Computed values

TiAl (space group P-6m2) / PW91 / DOS within ~0.4 eV of E<sub>F</sub> 1.099 states/eV per atom
tetragonal rutile vanadium(IV) oxide(100) surface, 4.5-Å-thick slab / DFT-LDA (remark: doubtful: it includes the strain energy of another functional's geometry) / surface formation energy 1.1 J/m^2
NaCl-type caesium bromide(001) surface, 7.2-Å-thick slab / DFT (PBEsol) / surface formation energy 0.1 J/m^2
wurtzite ZnS (space group P63mc), (10-10) surface, 6.7 Å film / DFT (PBE) / mean NN distance 2.272 angstrom / extent of the slab's atomic coordinates along the surface normal 4.803 angstrom / smallest interatomic separation 2.232 angstrom
NbTa<sub>2</sub>HfC<sub>4</sub> (space group C2/m) / BLYP / DOS within ~0.4 eV of E<sub>F</sub> 0.312 states/eV per atom
theta-Ga<sub>2</sub>Cu, (001) biaxial strain, ε<sub>∥</sub> = -0.75% / WC / DOS within ~0.4 eV of E<sub>F</sub> 0.268 states/eV per atom
SnSi<sub>3</sub>Ge<sub>2</sub>C<sub>2</sub> (space group Cm) / DFT (PBE) (remark: doubtful: it includes the strain energy of another functional's geometry) / energy of mixing ΔE<sub>mix</sub> (reference states: SnSi<sub>3</sub>Ge<sub>4</sub> and SnSi<sub>3</sub>C<sub>4</sub>, both in space group Cm) 57.95 meV/atom
TaW<sub>2</sub>TiSi<sub>4</sub> (space group Pmm2) / SevenNet-l3i5 (machine-learned potential) / heat of formation -0.3 eV atom⁻¹
orthorhombic TNSe, two-dimensional (2D) nanosheet, 1L / PBE+D3(BJ) / DOS within ~0.2 eV of E<sub>F</sub> 0.211 states/eV per atom
WTaSi<sub>4</sub>(010) surface (space group Cmmm), 16.0-Å-thick slab / DFT (PBEsol) / mean NN distance 2.581 angstrom / extent of the slab's atomic coordinates along the surface normal 14.37 angstrom / smallest interatomic separation 2.534 angstrom
ordered Ba<sub>0.5</sub>Sr<sub>0.5</sub>O (space group P4/mmm), Cs<sub>Ba</sub> center, 1/8 substitution / vdW-DF-cx (remark: doubtful: it includes the strain energy of another functional's geometry) / substitution energy 4.0 eV
C54 titanium disilicide, neutral v<sub>Ti</sub> center, Si-rich environment, 36 atoms per supercell / PET-MAD-S 1.6 (machine-learned potential) / energy of formation 2.5 eV